Bi3Ti3KTe (R-3m) by r2SCAN, from the Fermi surface => mean plasma frequency 2.05 eV
Li3Sc(BO3)2 (C2) by DFT-r2SCAN => calculated least direct gap 5.48 eV
tetragonal AlAsO<sub>4</sub> (I4<sub>1</sub>md, No. 109) by DFT-HSE06 => magnetic moment 0.0 μB/atom
monoclinic Sr<sub>2</sub>CaC<sub>3</sub>S (P2<sub>1</sub>, No. 4) by BEEF-vdW => magnetic moment 0.0 μB/atom
trigonal Cu<sub>2</sub>ZrCl<sub>6</sub> (P-3, No. 147) by DFT-HSE06 => calculated band gap 3.0 eV
L21 ScPd<sub>2</sub>In by DFT-PBEsol => formation energy -0.9 eV/atom
rhombohedral Ca<sub>2</sub>ZrTiO<sub>6</sub> (R3, No. 146) by DD-r2SCANH with spin-orbit coupling => excess of the least direct gap over the band gap by DD-r2SCANH 0.07 eV
SmCuO3 (R-3c) by DFT-r2SCAN => formation energy -2.2 eV/atom